Calculated properties

1. MgCdZn₄O₆ [P3m1, #156], Ga_Zn (site 4 of 4), site fraction 1/12: PBE substitution energy E_sub -0.62 eV
2. Sn2GeSiO8 [P2], Al substituting for Ge, 1 in 4: r2SCAN+D3(BJ) (remark: doubtful: it includes the strain energy of another functional's geometry) substitution energy E_sub -1.64 eV
3. Ga₃AlP₂As₂ [P1, #1], Cd_Al, site fraction 1/4: r2SCAN substitution energy E_sub 1.86 eV
4. Sb₂Se₂Te [R3m, #160], As_Te, site fraction 1/7: PBE+D3(BJ) substitution energy E_sub 0.68 eV